Computed values

We ran ωB97M-V//ωB97X-D3(BJ) on the gas-phase dissociation BMe2(CH2Ph)⁻ (rearranged) → BMe2⁻ + CH2Ph (remark: not checked against measurements; the ion is at best metastable) and found that its dissociation energy at 0 K is 3.46 eV.
When the Mo(CO)6* → Mo(CO)5* + CO* step on Si-terminated tetragonal-phase MoSi2(112) at an H pre-coverage of 4.8 nm⁻² (periodic surface cell of 1.65 square nanometres) is calculated with harmonic transition-state theory on optB88-vdW//rev-vdW-DF2 (remark: the same calculation in rev-vdW-DF2 missed its lab check on clean surfaces' barriers; any barrier to entering the layer is left out; may be too fast, as any rise to the separated fragments isn't counted), the log10 of the reaction probability per collision from the gas (300 °C, if the layer doesn't block it) is -6.7.
We ran ωB97X-D3(BJ) on an intermediate of the gas-phase ligand exchange Rh(CH2CHCH2)(CO)2 + SiCl(CH3)3 → RhCl(CO)2 + Si(CH2CHCH2)(CH3)3 (singlet, whose only reacting bonds are the old Rh-C and the new Rh-Cl) and found that its Rh-C distance (bond that the reaction breaks) is 2.11 Å, its Rh-C Mayer bond order (bond that the reaction breaks) is 1.43, its Si-Cl distance (bond that the reaction breaks) is 3.10 Å, its Si-Cl Mayer bond order (bond that the reaction breaks) is 0.04, its Rh-Cl distance (bond that the reaction forms) is 2.38 Å and its Rh-Cl Mayer bond order (bond that the reaction forms) is 0.81.
When a substitutional Cr impurity at the Ga site in wurtzite GaN (charge state 0, 3 unpaired spins, defect concentration 1e20 cm⁻³, isotropic average) is calculated with r²SCAN + T-matrix and Boltzmann transport (remark: this method missed its lab check; leaves out scattering by the defect's spin or reorientation), the lattice thermal conductivity at 300 K (free paths limited by boundaries to 20 nm) is 18.8 W/(m K), the lattice thermal conductivity at 300 K (free paths limited by boundaries to 100 nm) is 45.3 W/(m K) and the lattice thermal conductivity at 300 K (free paths limited by boundaries to 1000 nm) is 83.3 W/(m K).
When a Si atom (bonded to 4 I, and to Si of the surface) of intact adsorbed SiI4 on NiSi(010) (clean surface, Pnma indexing, b = shortest axis) (coverage = 0.89/nm2) is calculated with r²SCAN ΔSCF on r²SCAN+rVV10 geometries (remark: its lab check passed, but had no case like this; the thin slab distorts; the surface is metastable, as it has a lower form; partly dissociated, with a bond stretched by over 18%; at best metastable, as a reacted form is lower), the core-level Si 2p3/2 binding energy (from the Fermi level, calibrated to one measured line) is 100.77 eV, the core-level Si 2p3/2 binding-energy shift (relative to the substrate's own line) is 1.21 eV, the initial-state part of the Si 2p3/2 shift (relative to the substrate's own line) is 1.58 eV and the final-state (screening) part of the Si 2p3/2 shift (relative to the substrate's own line) is -0.37 eV.
When a substitutional Pt impurity at the Al site in 2H-AlN (defect charge +1, spin magnetic moment 2 μB) is calculated with HSE06 (partly with r²SCAN force constants) + T-matrix (remark: not checked against measurements; the defect's scattering is probably a little low; a charged defect's resonance can depend on the cell's size; leaves out scattering by the defect's spin or reorientation), the lowest resonant phonon-scattering frequency (sharp or broad, from the scattering phase shifts) is 2.2 THz.
We ran optB88-vdW//rev-vdW-DF2 on the reaction Al(N(CH3)2)2(hfac)* → Al(N(CH3)2)2* + hfac* on Al/Cu-terminated η2-CuAl(001) (axes b < c < a) (hfac: hexafluoroacetylacetonate) (remark: this method puts whole depositions too far uphill) and found that its reaction energy (each species adsorbed separately) is 0.20 eV.
We ran GGA-PBEsol on the band of the Si-O stretch of OH bonded to Si (mixed with the bend of OH bonded to Si; motion of the slab's own bonds; the higher in wavenumber of 2 such; one mode per cell) at the reacting site before the step O-H* + Ir(MeCp)(chd) → O-Ir(chd)* + MeCpH (chd = 1,3-cyclohexadiene) on α-cristobalite SiO2(101) with 4.9 single silanols per nm² (1.6 nm² cell) (remark: such values missed their lab check in r2SCAN+rVV10) and found that its harmonic wavenumber is 951 cm-1.
When an N atom (bonded to H and 2 C, and to Zr of the surface) of intact adsorbed HNMe2 on bare monoclinic ZrO2(-111) (coverage 0.75 per nm²) is calculated with r²SCAN on r²SCAN+rVV10 geometries, the Bader charge of N (ground state) is -1.24 e, the Bader charge of N (with the core hole, counting its charge) is -1.24 e and the adsorbate's gain of Bader electrons with the core hole (which overstates the charge transfer) is 0.17.
When a defect pair of a substitutional Li impurity at the Ga site and a vacant O site in monoclinic Ga2O3 (charge +2, spin 1, on the Ga site with 4 O at a mean 1.84 Å and the O site with 3 Ga at a mean 1.91 Å, about Cs symmetry, nucleus: Li with 3 O at 1.76 to 1.84 Å, part of the defect, 1.84 Å from the atom with the most spin) is calculated with HSE, the principal ⁷Li hyperfine value (smallest in size) is -1.00 MHz, the principal ⁷Li hyperfine value (middle in size) is -5.77 MHz and the principal ⁷Li hyperfine value (largest in size) is -7.52 MHz.
We ran GGA-PBEsol on the band of the wag of H bonded to B and Ge (mixed with the rock of BH2 bonded to two Ge; twist of BH2 bonded to two Ge; one mode per cell) at the reacting site after the step B2H6(g) → BH3* + BH3(g) (at the two atoms of one dimer (bare Ge and bare Ge)) on Ge(001)-(2×1) slab with the remaining surface sites passivated by hydrogen (slab model with a cell area of 2.6 nm²) (remark: not checked against measurements; the product may have lower forms) and found that its infrared intensity (per cell, field normal to the surface) is 0.0 km/mol.
When Na on Zn's site in MgZnSe2 (P-4m2) (an ordered alloy) is calculated with DD-RSH-CAM (remark: a lower state may be missing; a further charge may be stable; this method missed its lab check), the lowest stable charge is -1 e.